DFT results

crystal & symmetry & theory & strongest infrared line wavenumber [cm⁻¹] & integrated molar absorption coefficient of the strongest IR band [km/mol] & total IR intensity [km/mol] & wavenumber of the highest-lying longitudinal polar phonon [cm⁻¹] \\
\hline
La2InSbO7 & Imma & r2SCAN & 355 & 1459 & 8914 & 688 \\
CrMnO$_{8}$Sb$_{2}$ & Cmmm, orthorhombic & r2SCAN+U and HSE06 & 503 & 3830 & 9604 & 810 \\
CaFe3O5 & Cmcm & r2SCAN+U and HSE06 & 304 & 2588 & 7904 & 710 \\
AlCuIn$_{4}$Se$_{8}$ & P$\bar{4}$2m, tetragonal & r2SCAN+rVV10 and r2SCAN & 222 & 526 & 2802 & 372 \\
CdZnTe2 & Cm & r2SCAN+rVV10 and r2SCAN & 178 & 67.6 & 504 & 193 \\
SrY2Si3O10 & P-1 & r2SCAN & 869 & 1040 & 12256 & 1094 \\
hexagonal InO$_{3}$Tb & P6$_{3}$cm, hexagonal & r2SCAN & 278 & 1634 & 3438 & 645 \\
AsPSr$_{3}$ & P2$_{1}$/c, monoclinic & r2SCAN+rVV10 and r2SCAN & 242 & 356 & 1850 & 280 \\
CoCsS$_{3}$Tm & Cmcm, orthorhombic & r2SCAN+rVV10 and HSE06 & 203 & 453 & 1735 & 353 \\
Ni5O6 & C2/m & r2SCAN+U and HSE06 & 533 & 1518 & 5573 & 642 \\
LiO$_{5}$PTi & Pnma, orthorhombic & r2SCAN & 1023 & 1715 & 9274 & 1187 \\
PbS$_{3}$ & P2$_{1}$/m, monoclinic & r2SCAN+rVV10 and r2SCAN & 103 & 638 & 1523 & 665 \\
Ca$_{2}$GeO$_{4}$ & Fddd, orthorhombic & r2SCAN & 374 & 791 & 3939 & 794 \\
F$_{4}$Ge$_{2}$O & Cc, monoclinic & r2SCAN+rVV10 and r2SCAN & 934 & 315 & 2165 & 969 \\
AlInMgS$_{4}$ & I$\bar{4}$, tetragonal & r2SCAN & 336 & 888 & 2724 & 486 \\
C$_{4}$Na$_{2}$O$_{8}$Sn & C2/c, monoclinic & r2SCAN & 1677 & 1935 & 7624 & 1737 \\